First-principles data

Within PBE0-D3(BJ), the gas-phase reaction GaMe3(OH2) → GaMe3 + H2O is found to have a Ga-O distance to the leaving ligand in the reactant of 2.276 Å, a total Wiberg-Mayer bond order to the leaving ligand of 0.25, a relaxed force constant of the bond that breaks of 35 N/m, a Bader charge on the leaving ligand in the reactant of 0.04 e and an electronic dissociation energy to unrelaxed fragments of 48 kJ/mol.

Within PBE0-D3(BJ), the gas-phase reaction Ga(dmae)3 → Ga(dmae)2 + dmae (dmae: 2-dimethylaminoethoxo) is found to have a Ga-O distance to the leaving ligand in the reactant of 1.828 Å, a Ga-N distance to the leaving ligand in the reactant of 4.161 Å, a total Wiberg-Mayer bond order to the leaving ligand of 0.67, a relaxed force constant of the bond that breaks of 277 N/m, a Bader charge on the leaving ligand in the reactant of -0.71 e and an electronic dissociation energy to unrelaxed fragments of 430 kJ/mol.

Within PBE0-D3(BJ), the gas-phase reaction GaMe2(OMe) → GaMe2 + OMe is found to have a Ga-O distance to the leaving ligand in the reactant of 1.790 Å, a total Wiberg-Mayer bond order to the leaving ligand of 0.85, a relaxed force constant of the bond that breaks of 345 N/m, a Bader charge on the leaving ligand in the reactant of -0.67 e and an electronic dissociation energy to unrelaxed fragments of 404 kJ/mol.

Within PBE0-D3(BJ), the gas-phase reaction GaMe(OMe)2 → GaMe(OMe) + OMe is found to have a Ga-O distance to the leaving ligand in the reactant of 1.781 Å, a total Wiberg-Mayer bond order to the leaving ligand of 0.81, a relaxed force constant of the bond that breaks of 356 N/m, a Bader charge on the leaving ligand in the reactant of -0.66 e and an electronic dissociation energy to unrelaxed fragments of 381 kJ/mol.

the gas-phase reaction Ga(NMe2)2(OH) → Ga(NMe2)2 + OH was studied in PBE0-D3(BJ), where its Ga-O distance to the leaving ligand in the reactant equals 1.786 Å, its total Wiberg-Mayer bond order to the leaving ligand equals 0.84, its relaxed force constant of the bond that breaks equals 356 N/m, its Bader charge on the leaving ligand in the reactant equals -0.66 e and its electronic dissociation energy to unrelaxed fragments equals 441 kJ/mol.

the gas-phase reaction Ga(acac)3 → Ga(acac)2 + acac (acac: acetylacetonato) was studied in PBE0-D3(BJ), where its Ga-O distance to the leaving ligand in the reactant equals 1.959 Å, its total Wiberg-Mayer bond order to the leaving ligand equals 0.88, its Bader charge on the leaving ligand in the reactant equals -0.70 e and its electronic dissociation energy to unrelaxed fragments equals 487 kJ/mol.

Within PBE0-D3(BJ), the gas-phase reaction Ga(acac) → Ga + acac (acac: acetylacetonato) is found to have a Ga-O distance to the leaving ligand in the reactant of 2.034 Å, a total Wiberg-Mayer bond order to the leaving ligand of 1.01, a Bader charge on the leaving ligand in the reactant of -0.74 e and an electronic dissociation energy to unrelaxed fragments of 482 kJ/mol.

Within PBE0-D3(BJ), the gas-phase reaction GaCl2(dmae) → GaCl2 + dmae (dmae: 2-dimethylaminoethoxo) is found to have a Ga-O distance to the leaving ligand in the reactant of 1.810 Å, a Ga-N distance to the leaving ligand in the reactant of 2.077 Å, a total Wiberg-Mayer bond order to the leaving ligand of 1.13, a Bader charge on the leaving ligand in the reactant of -0.50 e and an electronic dissociation energy to unrelaxed fragments of 488 kJ/mol.